Q: What does r2SCAN+rVV10 give for a free-standing (001) film of 6 cation layers cut from polar orthorhombic (Pca21) HfO2 (polar axis c, 1×2 cell, with 2 × (OH⁻ added on the positive face and H⁺ added on the negative face), doped with 1 Si for Hf per 52 Å² cell, dopants in the outermost cation layer at the polarization's positive face) (remark: not checked against measurements)?
A: The mean change on doping in the bond vectors of cation layer 1 (counted from the polarization's positive face) is 0.20 Å, the mean change on doping in the bond vectors of cation layer 2 (counted from the polarization's positive face) is 0.09 Å, the mean change on doping in the bond vectors of cation layer 3 (counted from the polarization's positive face) is 0.03 Å, the mean change on doping in the bond vectors of cation layer 4 (counted from the polarization's positive face) is 0.01 Å, the mean change on doping in the bond vectors of cation layer 5 (counted from the polarization's positive face) is 0.00 Å and the mean change on doping in the bond vectors of cation layer 6 (counted from the polarization's positive face) is 0.00 Å.

Q: What does r2SCAN+rVV10 give for a free-standing (001) slab of polar orthorhombic (Pca21) ZrO₂ with 6 cation layers (polar axis c, 1×2 cell, with 2 × (OH⁻ added on the positive face and H⁺ added on the negative face), doped with 2 Ga for Zr and 1 O vacancy per 53 Å² cell, dopants in the middle layers) (remark: not checked against measurements; the doped film is only metastable)?
A: The mean change on doping in the bond vectors of cation layer 1 (counted from the polarization's positive face) is 0.02 Å, the mean change on doping in the bond vectors of cation layer 2 (counted from the polarization's positive face) is 0.03 Å, the mean change on doping in the bond vectors of cation layer 3 (counted from the polarization's positive face) is 0.21 Å, the mean change on doping in the bond vectors of cation layer 4 (counted from the polarization's positive face) is 0.45 Å, the mean change on doping in the bond vectors of cation layer 5 (counted from the polarization's positive face) is 0.50 Å and the mean change on doping in the bond vectors of cation layer 6 (counted from the polarization's positive face) is 0.44 Å.

Task: estimate the r2SCAN+rVV10 result for a free-standing (111) film of 6 cation layers cut from polar orthorhombic (Pca21) ZrO2 (polar axis c, with 1 × (OH⁻ added on the positive face and H⁺ added on the negative face), doped with 2 Y for Zr and 1 O vacancy per 46 Å² cell, dopants in the middle layers) (remark: not checked against measurements).
Answer: mean change on doping in the bond vectors of cation layer 1 (counted from the polarization's positive face) 0.03 Å, mean change on doping in the bond vectors of cation layer 2 (counted from the polarization's positive face) 0.14 Å, mean change on doping in the bond vectors of cation layer 3 (counted from the polarization's positive face) 0.62 Å, mean change on doping in the bond vectors of cation layer 4 (counted from the polarization's positive face) 0.49 Å, mean change on doping in the bond vectors of cation layer 5 (counted from the polarization's positive face) 0.24 Å and mean change on doping in the bond vectors of cation layer 6 (counted from the polarization's positive face) 0.11 Å

Task: estimate the r2SCAN+rVV10 result for an m-ZrO₂ (-111) slab in vacuum (P21/c, 6 cation layers) (bare, doped with 1 Si for Zr per 44 Å² cell, dopants in the middle layers) (remark: not checked against measurements).
Answer: mean change on doping in the bond vectors of cation layer 1 (counted from the surface, mean of both faces) 0.08 Å, mean change on doping in the bond vectors of cation layer 2 (counted from the surface, mean of both faces) 0.12 Å and mean change on doping in the bond vectors of cation layer 3 (counted from the surface, mean of both faces) 0.29 Å

Task: estimate the r2SCAN+rVV10 result for a free-standing (001) film of 6 cation layers cut from monoclinic (P21/c) HfO2 (2×1 cell, bare, doped with 2 In for Hf and 1 O vacancy per 53 Å² cell, dopants in the second cation layer) (remark: not checked against measurements).
Answer: mean change on doping in the bond vectors of cation layer 1 (counted from the face near the dopants) 0.18 Å, mean change on doping in the bond vectors of cation layer 2 (counted from the face near the dopants) 0.33 Å, mean change on doping in the bond vectors of cation layer 3 (counted from the face near the dopants) 0.19 Å, mean change on doping in the bond vectors of cation layer 4 (counted from the face near the dopants) 0.04 Å, mean change on doping in the bond vectors of cation layer 5 (counted from the face near the dopants) 0.02 Å and mean change on doping in the bond vectors of cation layer 6 (counted from the face near the dopants) 0.01 Å

Task: estimate the r2SCAN+rVV10 result for a free-standing (001) slab of polar orthorhombic (Pca21) Hf₀.₅Zr₀.₅O₂ with 6 cation layers (polar axis c, Hf and Zr in alternate planes, 1×2 cell, with 2 × (OH⁻ added on the positive face and H⁺ added on the negative face), doped with 1 Ti for Hf per 53 Å² cell, dopants in the middle layers) (remark: not checked against measurements).
Answer: mean change on doping in the bond vectors of cation layer 1 (counted from the polarization's positive face) 0.01 Å, mean change on doping in the bond vectors of cation layer 2 (counted from the polarization's positive face) 0.02 Å, mean change on doping in the bond vectors of cation layer 3 (counted from the polarization's positive face) 0.04 Å, mean change on doping in the bond vectors of cation layer 4 (counted from the polarization's positive face) 0.07 Å, mean change on doping in the bond vectors of cation layer 5 (counted from the polarization's positive face) 0.04 Å and mean change on doping in the bond vectors of cation layer 6 (counted from the polarization's positive face) 0.03 Å

Q: What does r2SCAN+rVV10 give for an unsupported w-ZnO(0001) film (P6_3mc, 7 cation layers) (2×2 cell, with 2 × (OH⁻ added on the positive face and H⁺ added on the negative face), doped with 2 N for O and 1 O vacancy per 36 Å² cell, dopants in the outermost cation layer at the polarization's negative face) (remark: not checked against measurements)?
A: The mean change on doping in the bond vectors of cation layer 1 (counted from the polarization's positive face) is 0.00 Å, the mean change on doping in the bond vectors of cation layer 2 (counted from the polarization's positive face) is 0.00 Å, the mean change on doping in the bond vectors of cation layer 3 (counted from the polarization's positive face) is 0.00 Å, the mean change on doping in the bond vectors of cation layer 4 (counted from the polarization's positive face) is 0.01 Å, the mean change on doping in the bond vectors of cation layer 5 (counted from the polarization's positive face) is 0.01 Å and the mean change on doping in the bond vectors of cation layer 6 (counted from the polarization's positive face) is 0.03 Å.

Q: What does r2SCAN+rVV10 give for a free-standing ZrO₂ slab (parent phase: tetragonal P42/nmc, orientation: (101), cation layers: 6) (indexed on a 3.6 × 3.6 × 5.2 Å cell, bare, doped with 2 Sc for Zr and 1 O vacancy per 45 Å² cell, dopants in the outermost cation layer) (remark: not checked against measurements)?
A: The mean change on doping in the bond vectors of cation layer 1 (counted from the face near the dopants) is 0.48 Å, the mean change on doping in the bond vectors of cation layer 2 (counted from the face near the dopants) is 0.23 Å, the mean change on doping in the bond vectors of cation layer 3 (counted from the face near the dopants) is 0.06 Å, the mean change on doping in the bond vectors of cation layer 4 (counted from the face near the dopants) is 0.02 Å, the mean change on doping in the bond vectors of cation layer 5 (counted from the face near the dopants) is 0.01 Å and the mean change on doping in the bond vectors of cation layer 6 (counted from the face near the dopants) is 0.01 Å.